Calculated properties

[r²SCAN] Sc₇Rh₂Se₂, (010)-oriented film, ~14 Å thick, indexed on the ordered crystal's axes, outermost Rh replaced by Ir: theoretical band gap = 0.00 eV
[HSE03] (100) tetragonal CaRuCuSi₂ surface (space group #119), slab thickness = 11.9 Å: theoretical band gap = 0.00 eV
[r²SCAN] (112̄0) hexagonal SrLaIn surface (space group #194), slab thickness = 11.2 Å: theoretical band gap = 0.00 eV
[r²SCAN] (001) orthorhombic MnCo₂ surface (space group #63), slab thickness = 5.8 Å: theoretical band gap = 0.00 eV
[HSE] (100) orthorhombic ZrNb₂C₂ surface (space group #71), slab thickness = 6.4 Å: theoretical band gap = 0.00 eV
[HSE12s] TaCoNiSi3 (space group R3m), (11-20) surface, 5.8 Å film: theoretical band gap = 0.00 eV
[HSE] (110) monoclinic La₃CuO₆ surface (space group #10), slab thickness = 6.3 Å: theoretical band gap = 2.56 eV
[HSE] YIr2B2 (space group Fddd), (010) surface, 4.6 Å film: theoretical band gap = 0.00 eV
[HISS+SOC] (101̄0) hexagonal TaAgS₂ surface (space group #194), slab thickness = 8.5 Å: theoretical band gap = 0.00 eV
[r2SCAN+SOC] (112̄0) rhombohedral La₂PTe surface (space group #160), slab thickness = 4.2 Å: theoretical band gap = 0.00 eV
[HSE12] (100) orthorhombic TiSnSb surface (space group #70), slab thickness = 8.2 Å: theoretical band gap = 0.00 eV
[mBEEF] monoclinic PtTa₂Se₆ (space group #12), 2D form, number of layers: 1: theoretical band gap = 0.00 eV